Calculated properties

r2SCAN meta-GGA run on RbSiHF6 (P1, No. 1) finished: ρ_calc = 3.14 g/cc, atomization energy per atom = 4.44 eV/atom
DFT (PBEsol) run on InNbS2 (P-6m2, No. 187) finished: ρ_calc = 5.90 g/cc, density of states at the Fermi energy = 0.46 per eV per atom
r2SCAN meta-GGA run on NaPd2Zn3 (P6/mmm) finished: ρ_calc = 7.01 g/cc, E_hull (compound itself excluded from the hull) = 17 meV per atom, atomization energy per atom = 2.69 eV/atom, density of states at the Fermi energy = 0.22 per eV per atom
r2SCAN meta-GGA run on LuCo2B2 (I4/mmm, No. 139) finished: ρ_calc = 9.47 g/cc, E_hull (compound itself excluded from the hull) = -25 meV per atom, atomization energy per atom = 5.77 eV/atom, density of states at the Fermi energy = 0.31 per eV per atom
r2SCAN meta-GGA run on La4Mg2Be3Si5 (Amm2, No. 38) finished: ρ_calc = 4.39 g/cc, E_hull (compound itself excluded from the hull) = 21 meV per atom, atomization energy per atom = 4.43 eV/atom, density of states at the Fermi energy = 0.33 per eV per atom
r2SCAN meta-GGA run on Pd2AuH2 (Imm2, No. 44) finished: ρ_calc = 12.46 g/cc, E_hull (compound itself excluded from the hull) = 52 meV per atom, atomization energy per atom = 3.31 eV/atom, density of states at the Fermi energy = 0.226 per eV per atom
r2SCAN+rVV10 run on Cs4Te2Se3S (Pc, No. 7) finished: ρ_calc = 4.64 g/cc, E_hull (compound itself excluded from the hull) = 2 meV per atom, atomization energy per atom = 2.97 eV/atom
r2SCAN meta-GGA run on CsNaSe (P63/mmc, No. 194) finished: ρ_calc = 3.63 g/cc, atomization energy per atom = 2.68 eV/atom
r2SCAN meta-GGA run on VAl3Ge (R-3m) finished: ρ_calc = 3.59 g/cc, atomization energy per atom = 3.93 eV/atom, density of states at the Fermi energy = 0.12 per eV per atom
DFT (PBE) run on TlPd2Te2 (I4/mmm, No. 139) finished: ρ_calc = 8.57 g/cc, E_hull (compound itself excluded from the hull) = 73 meV per atom, atomization energy per atom = 3.12 eV/atom, density of states at the Fermi energy = 0.62 per eV per atom
r2SCAN+rVV10 run on HgGaAlTe4 (I-4, No. 82) finished: ρ_calc = 5.98 g/cc, atomization energy per atom = 2.90 eV/atom
r2SCAN+D4 run on Bi2OS2 (P4/nmm, No. 129) finished: ρ_calc = 7.60 g/cc, E_hull (compound itself excluded from the hull) = -7 meV per atom
r2SCAN meta-GGA run on TiTe (P-6m2) finished: ρ_calc = 6.86 g/cc, E_hull (compound itself excluded from the hull) = 104 meV per atom, atomization energy per atom = 4.19 eV/atom, density of states at the Fermi energy = 0.25 per eV per atom
r2SCAN meta-GGA run on Na4IrGe (I422, No. 97) finished: ρ_calc = 4.23 g/cc, E_hull (compound itself excluded from the hull) = 133 meV per atom, density of states at the Fermi energy = 0.20 per eV per atom
r2SCAN meta-GGA run on CsLiBr2 (P4/nmm) finished: ρ_calc = 3.72 g/cc, atomization energy per atom = 3.12 eV/atom
r2SCAN meta-GGA run on IrSbS (Pca21, No. 29) finished: ρ_calc = 10.25 g/cc, E_hull (compound itself excluded from the hull) = -107 meV per atom, atomization energy per atom = 4.77 eV/atom; vs experimental value: IrSbS (tolovkite, P213): density 10.5 g/cm³